1. NbF₅* → NbF₄* + F* over Si-terminated NbSi₂(101̄2) in the presence of 6.5 CH₃ per nm², supercell area of 1.53 nm²: optB88-vdW//rev-vdW-DF2 (remark: the same calculation in rev-vdW-DF2 missed its lab check on clean surfaces' barriers; the surface itself rearranges; an adsorbed state may be short-lived; the layer rearranges into a higher form than its reference, and a lower one may exist; may include a further rebuilding of the surface; only an estimate, as no saddle converged) barrier height from the adsorbed reactant to the transition state 0.98 eV
2. CHNH* → CNH* + H* step on a η2-CuAl(001) slab with Al/Cu termination, Miller indices referred to axes b < c < a: optB88-vdW//rev-vdW-DF2 (remark: the same calculation in rev-vdW-DF2 missed its lab check) barrier height from the adsorbed reactant to the transition state 1.66 eV
3. the reaction AlH3(N(CH3)3)* → AlH2(N(CH3)3)* + H* on Ir(111) precovered with 6.8 Cl per nm², 1.03 nm² cell: RPBE//rev-vdW-DF2 (remark: an adsorbed state may be short-lived; it may split as it lands; the saddle has no imaginary mode on a rigid slab) barrier height from the adsorbed reactant to the transition state 0.14 eV
4. the reaction HCOOH* → HCO* + OH* on Rh(211) precovered with 1.7 (MeCp) per nm², 1.78 nm² cell: rev-vdW-DF2 (remark: this method missed its lab check on clean surfaces' barriers; the layer has a lower arrangement that the search missed) barrier height from the adsorbed reactant to the transition state 0.54 eV
5. reaction Al(N(CH3)2)(C2H5)2* → Al(N(CH3)2)(C2H5)* + C2H5* on Al-terminated D023-ZrAl3(110): optB88-vdW//rev-vdW-DF2 (remark: the same calculation in rev-vdW-DF2 missed its lab check) barrier height from the adsorbed reactant to the transition state 0.21 eV, transition-state energy relative to the gas-phase reactant -1.92 eV
6. the reaction N2H4* → NH2NH* + H* on Mo(321) precovered with 9.0 CO per nm², 1.11 nm² cell: rev-vdW-DF2 (remark: this method missed its lab check on clean surfaces' barriers; the layer rearranges into a lower form than its reference; the layer has a lower arrangement that the search missed; counts from the reactant's rearranged layer; the search may have missed a lower arrangement of the layer) barrier height from the adsorbed reactant to the transition state 1.21 eV
7. CH₃CH₂OH(ads) → CH₃CH₂O(ads) + H(ads) on Ru(0001) with 0.6 nm⁻² of preadsorbed para-cymene, 1.59 nm² cell, cymene: p-cymene: optB88-vdW//rev-vdW-DF2 (remark: the same calculation in rev-vdW-DF2 missed its lab check on clean surfaces' barriers) barrier height from the adsorbed reactant to the transition state 0.56 eV, reverse Ea relative to isolated adsorbed products 1.21 eV
8. the reaction SiI2* → SiI* + I* on Co/Si-terminated CoSi2(110): optB88-vdW//rev-vdW-DF2 (remark: the same calculation in rev-vdW-DF2 missed its lab check; an adsorbate has partly split) barrier height from the adsorbed reactant to the transition state 0.24 eV
9. reaction SiH3CH3* → CH3* + SiH3* on Si-terminated C54-TiSi2(111) precovered with 10.3 CH3 per nm², supercell area of 1.36 nm²: rev-vdW-DF2 (remark: this method missed its lab check on clean surfaces' barriers; the surface itself rearranges; the layer rearranges into a lower form than its reference; the layer has a lower arrangement that the search missed; counts from the reactant's rearranged layer; may include a further rebuilding of the surface; the barrier may be too low, as DFT didn't follow the whole path) barrier height from the adsorbed reactant to the transition state 3.01 eV
10. reaction SiH3N(CH3)2* → N(CH3)2* + SiH3* on Si-terminated TaSi2(10-12) precovered with 3.9 N(CH3)2 per nm², supercell area of 1.53 nm²: rev-vdW-DF2 (remark: this method missed its lab check on clean surfaces' barriers; an adsorbed state may be short-lived; it may split as it lands; the barrier may be far too high, as the path may not begin at the reactant's lowest pose; the layer rearranges into a higher form than its reference, and a lower one may exist; a lower path, on which other bonds change too, may exist) barrier height from the adsorbed reactant to the transition state 1.13 eV
11. CH₄* → CH₃* + H* on the Mo/Si-terminated (110) surface of tetragonal MoSi₂: rev-vdW-DF2 (remark: this method missed its lab check) barrier height from the adsorbed reactant to the transition state 0.91 eV, transition-state energy relative to the gas-phase reactant 0.67 eV
12. the reaction ScCp2Cl* → ScCp2* + Cl* on Al/Sc-terminated Al3Sc(111) precovered with 15.3 Al per nm², 2.03 nm² cell: RPBE//rev-vdW-DF2 (remark: the surface itself rearranges; the layer rearranges into a higher form than its reference, and a lower one may exist; only an estimate, as no saddle converged) barrier height from the adsorbed reactant to the transition state 0.94 eV, transition-state energy relative to the gas-phase reactant 0.45 eV
13. reaction Cu(hfac)(vtms)* → Cu(hfac)* + vtms* on Al-terminated θ-CuAl2(001) precovered with 13.7 H per nm², 1.83 nm² cell, hfac: hexafluoroacetylacetonate, vtms: vinyltrimethylsilane, SiC5H12: optB88-vdW//rev-vdW-DF2 (remark: the same calculation in rev-vdW-DF2 missed its lab check on clean surfaces' barriers; the surface itself rearranges; the layer rearranges into a higher form than its reference, and a lower one may exist; it may split as it lands; the barrier may be far too high, as the path may not begin at the reactant's lowest pose; the saddle has no imaginary mode on a rigid slab; may include a further rebuilding of the surface; further bonds break past the saddle) barrier height from the adsorbed reactant to the transition state 1.36 eV
14. the reaction Ni(dmap)2* → Ni(CH3N(CH3)CH2C(CH3)O)(dmap)* + H* on Ni/Si-terminated NiSi(111) precovered with 2.6 Si per nm², 1.54 nm² cell, dmap: 1-dimethylamino-2-propoxide: r²SCAN+rVV10//rev-vdW-DF2 (remark: the same calculation in rev-vdW-DF2 missed its lab check on clean surfaces' barriers; the barrier may be too high, as the path starts above the reactants' lowest state) barrier height from the adsorbed reactant to the transition state 1.13 eV, transition-state energy relative to the gas-phase reactant -0.92 eV
15. decomposition of surface-bound PCH₃ to surface-bound CH₃ and phosphorus adatom on Cu(111): r²SCAN+rVV10//rev-vdW-DF2 (remark: the same calculation in rev-vdW-DF2 missed its lab check) barrier height from the adsorbed reactant to the transition state 1.37 eV
16. decomposition of surface-bound NH₂N to surface-bound NHN and hydrogen adatom on Pt(111): RPBE//rev-vdW-DF2 barrier height from the adsorbed reactant to the transition state 0.72 eV
17. cleavage of the Al–N(CH₃)₂ bond in adsorbed Al(N(CH₃)₂)Cl₂, yielding AlCl₂* + N(CH₃)₂*, on Al/Ru-terminated RuAl(110): r²SCAN+rVV10//rev-vdW-DF2 (remark: the same calculation in rev-vdW-DF2 missed its lab check; the slab's lower magnetic state isn't used; the top lies below the separated reactants or products) barrier height from the adsorbed reactant to the transition state 0.60 eV, transition-state energy relative to the gas-phase reactant -2.40 eV
18. Hf(HBr)(NH)Br₃* formation from Hf(NH₂)Br₄* on Hf/N-terminated HfN(100): rev-vdW-DF2 (remark: this method missed its lab check) barrier height from the adsorbed reactant to the transition state 1.75 eV
19. reaction NiH(tmeda)Cl* → Ni(tmeda)Cl* + H* on Al-terminated Ni2Al3(10-11), tmeda: tetramethylethylenediamine: rev-vdW-DF2 (remark: this method missed its lab check) barrier height from the adsorbed reactant to the transition state 0.51 eV
20. the reaction CH* → C* + H* on Al-terminated γ-TiAl(110) precovered with 15.3 Al per nm², 1.37 nm² cell: rev-vdW-DF2 (remark: this method missed its lab check on clean surfaces' barriers) barrier height from the adsorbed reactant to the transition state 1.54 eV, reverse Ea relative to isolated adsorbed products 1.80 eV, change in apparent activation energy relative to the clean surface, both measured from the gas phase 0.79 eV
21. SiH₃CH₃* → CH₃* + SiH₃* over CoSi(100) terminated by Co and Si, CH₂CHCH₂ precoverage 3.4 nm⁻², supercell area of 1.17 nm²: RPBE//rev-vdW-DF2 (remark: the layer rearranges into a higher form than its reference, and a lower one may exist; the reactant is unbound in this method, so this means little) barrier height from the adsorbed reactant to the transition state 1.46 eV
22. Al(C₂H₅)₃* ⟶ Al(C₂H₅)₂* + C₂H₅* on Al/Ni-terminated NiAl(110) with an iPr-amd areal density of 1.2 per nm², 1.64 nm² cell, iPr-amd: N,N'-diisopropylacetamidinate: rev-vdW-DF2 (remark: this method missed its lab check on clean surfaces' barriers; the layer rearranges into a higher form than its reference, and a lower one may exist; an earlier saddle may be higher) barrier height from the adsorbed reactant to the transition state 0.37 eV
23. the reaction Sc(MeCp)* → Sc(cyclo[C(CH2)CHCHCHCH])* + H* on Sc/Si-terminated ScSi(010) (axes c < a < b): optB88-vdW//rev-vdW-DF2 (remark: the same calculation in rev-vdW-DF2 missed its lab check; the barrier may be too low, as DFT didn't follow the whole path) barrier height from the adsorbed reactant to the transition state 0.48 eV
24. SiF₃CH₃* → SiF₂CH₃* + F* on Si/Ti-terminated Ti₅Si₃(0001): optB88-vdW//rev-vdW-DF2 (remark: the same calculation in rev-vdW-DF2 missed its lab check; the program warned about an electronic state) barrier height from the adsorbed reactant to the transition state 0.03 eV, transition-state energy relative to the gas-phase reactant -1.38 eV